Crystal & System & Theory & Remark & Result \\
\hline
amorphous In-Zn mixed oxide with a molar In-to-Zn ratio of 2:1 & In atom (neighbours O at 2.05, 2.05, 2.12, 2.16 and 2.31 Å; nearest metal Zn at 2.89 Å; 2.26 Å from the defect) at an O vacancy (charge +2; the missing O was bonded to 3 In and 1 Zn; nearest metals In at 2.3 Å, Zn at 2.4 Å, In at 2.7 Å, In at 2.8 Å and In at 3.0 Å) & r2SCAN & such values missed their lab check, which had only other elements; a learned potential made the glass; includes a lasting rearrangement of the glass & nuclear quadrupole interaction constant C_Q(¹¹⁵In) -252 MHz; quadrupolar asymmetry 0.52 \\
amorphous In-Zn mixed oxide with a molar In-to-Zn ratio of 5:1 & In atom (bonded to 6 O; 3.23 Å from the defect) at an O vacancy (charge +2; the missing O was bonded to 1 In and 2 Zn; nearest metals In at 2.2 Å, Zn at 2.3 Å, Zn at 2.5 Å, In at 3.2 Å and In at 3.7 Å) & HSE06 on r²SCAN geometries & such values missed their lab check, which had only other elements; a learned potential made the glass & nuclear quadrupole interaction constant C_Q(¹¹⁵In) -239 MHz \\
amorphous In-Ga mixed oxide with a molar In-to-Ga ratio of 2:1 & In atom (bonded to 6 O; 2.96 Å from the defect) at an O vacancy holding two H (charge 0; as two H on metals; the missing O was bonded to 1 In and 2 Ga; nearest metals Ga at 1.9 Å, Ga at 2.0 Å, In at 2.5 Å, In at 3.1 Å and In at 3.3 Å) & r2SCAN & such values missed their lab check, which had only other elements; a learned potential made the glass & nuclear quadrupole interaction constant C_Q(¹¹⁵In) 188 MHz; quadrupolar asymmetry 0.23 \\